Simulation summary

At the DFT (PBE) level, In2Al3Ga3N2As6 in C2 shows a crystallographic density D_x of 4.853 g/cm³, a mean nearest-neighbour distance of 2.233 angstrom, an a of 7.913 angstrom, a lattice parameter b of 11.04 angstrom, a c of 7.816 angstrom and a lattice angle β of the conventional cell of 90.00 deg.
At the DFT (PBEsol) level, ordered CsPbBr0.5Cl2.5 in I4/mmm, No. 139 shows a crystallographic density D_x of 4.313 g/cm³, a mean nearest-neighbour distance of 3.049 angstrom, an a of 7.926 angstrom, a c of 11.49 angstrom, an average distance from Br to its 2 nearest neighbors of 2.936 angstrom and an average distance from Cl to its 2 nearest neighbors of 2.804 angstrom.
According to PBE+D3(BJ), WMo3SeS5Te2 in Pm has a crystallographic density D_x of 6.872 g/cm³, a mean nearest-neighbour distance of 2.461 angstrom, an a of 5.583 angstrom, a lattice parameter b of 3.249 angstrom, a c of 12.87 angstrom and a lattice angle β of the conventional cell of 91.03 deg.
At the PBE+D3(BJ) level, ordered In0.5Ga0.5S0.5Te0.25Se0.25 in P31m, No. 157 shows a crystallographic density D_x of 4.967 g/cm³, a mean nearest-neighbour distance of 2.542 angstrom, an a of 6.712 angstrom, a c of 16.45 angstrom, an average distance from Se to its 3 nearest neighbors of 2.614 angstrom and an average distance from Te to its 3 nearest neighbors of 2.788 angstrom.
At the DFT (PBEsol) level, ZrTiSi2O8 in Pm shows a crystallographic density D_x of 2.374 g/cm³, a mean nearest-neighbour distance of 1.694 angstrom, an a of 5.070 angstrom, a lattice parameter b of 5.771 angstrom, a c of 7.729 angstrom and a lattice angle β of the conventional cell of 90.22 deg.
At the DFT-LDA level, ZnCd4MgSeS5 in Pm, No. 6 shows a crystallographic density D_x of 4.634 g/cm³, a mean nearest-neighbour distance of 2.424 angstrom, an a of 6.981 angstrom, a lattice parameter b of 4.025 angstrom, a c of 9.930 angstrom and a lattice angle β of the conventional cell of 90.09 deg.
At the r2SCAN meta-GGA level, ZnLi3Ag4 in Im-3m, No. 229 shows a crystallographic density D_x of 7.079 g/cm³, a mean nearest-neighbour distance of 2.702 angstrom, an a of 6.239 angstrom, an average distance from Zn to its 8 nearest neighbors of 2.702 angstrom and an average distance from Li to its 8 nearest neighbors of 2.702 angstrom.
At the DFT (PBEsol) level, SnPb3Se4 in Pm-3m shows a crystallographic density D_x of 7.846 g/cm³, a mean nearest-neighbour distance of 3.034 angstrom, an a of 6.069 angstrom, an average distance from Pb to its 6 nearest neighbors of 3.034 angstrom and an average distance from Sn to its 6 nearest neighbors of 3.034 angstrom.
At the DFT (PBEsol) level, Bi4Ca8SO in Cmmm, No. 65 shows a crystallographic density D_x of 5.072 g/cm³, a mean nearest-neighbour distance of 2.709 angstrom, an a of 6.909 angstrom, a lattice parameter b of 16.54 angstrom, a c of 6.904 angstrom and an average distance from O to its 4 nearest neighbors of 2.279 angstrom.
According to DFT (PBEsol), ordered Cu2CdSnTe3.5S0.5 in Cm, No. 8 has a crystallographic density D_x of 6.024 g/cm³, a mean nearest-neighbour distance of 2.527 angstrom, an a of 12.07 angstrom, a lattice parameter b of 8.652 angstrom, a c of 8.665 angstrom and a lattice angle β of the conventional cell of 90.33 deg.
At the DFT (PBEsol) level, LaGdY10 in Cm shows a crystallographic density D_x of 5.200 g/cm³, a mean nearest-neighbour distance of 3.491 angstrom, an a of 7.183 angstrom, a lattice parameter b of 11.28 angstrom, a c of 9.509 angstrom and a lattice angle β of the conventional cell of 100.9 deg.
According to r2SCAN meta-GGA, ordered HfNi4As0.5P1.5 in Amm2, No. 38 has a crystallographic density D_x of 9.687 g/cm³, a mean nearest-neighbour distance of 2.292 angstrom, an a of 3.570 angstrom, a lattice parameter b of 9.770 angstrom, a c of 9.775 angstrom and an average distance from As to its 6 nearest neighbors of 2.325 angstrom.